First-principles data

HSE06 + transition-state theory with a kT/h prefactor run on Si dangling bond back-bonded to three Si atoms near the SiO₂/Si(001) interface, 0.7 Å into the Si from interface 2, total charge 0, reaction: Si-H → bare Si + H in a nearby bond (remark: one path at one site in one model; this method missed its lab check) finished: lg(kf/s⁻¹), ZPE-corrected, at 125 °C = -15.9, lg(kf/s⁻¹), ZPE-corrected, at 400 °C = -3.9
LC-ωPBE + transition-state theory with a kT/h prefactor run on C_2O≡Si• center near the SiO₂/3C-SiC(001) interface, 0.8 Å into the 3C-SiC from interface 1, total charge 0, reaction: Si• + HF → Si-F + H (remark: one path at one site in one model; the released atom ends up bonded, not free; not checked against measurements) finished: lg(kf/s⁻¹), ZPE-corrected, at 125 °C = -5.8, lg(kf/s⁻¹), ZPE-corrected, at 400 °C = 2.1
RPBE + transition-state theory with a kT/h prefactor run on SiO2 on Si0.75Ge0.25(001) strained to Si, Si dangling bond (backed by two Si and one Ge, a model of the Pb1 centre) near the interface, 1.0 Å into the Si0.75Ge0.25 from interface 1, total charge 0, reaction: Si-H + HCl → Si-Cl + H2 (remark: one path at one site in one model; not checked against measurements) finished: lg(kf/s⁻¹), ZPE-corrected, at 125 °C = 0.1, lg(kf/s⁻¹), ZPE-corrected, at 400 °C = 5.6, log10 k_−1 (k_−1 in s⁻¹, reverse step, ZPE-corrected) at 125 °C = 3.3, log10 k_−1 (k_−1 in s⁻¹, reverse step, ZPE-corrected) at 400 °C = 7.4
r2SCAN + transition-state theory with a kT/h prefactor run on regular O site near the HfO₂/Si(001) interface, 0.1 Å into the amorphous HfO2 from interface 2, the lower (001) face of Si against HfO2, total charge +1, reaction: H in a bond of the channel → H on the interface's O (remark: one path at one site in one model; an end point may not be fully relaxed; more than one step, with one saddle converged; not checked against measurements) finished: lg(kf/s⁻¹), ZPE-corrected, at 125 °C = -4.9, lg(kf/s⁻¹), ZPE-corrected, at 400 °C = 2.6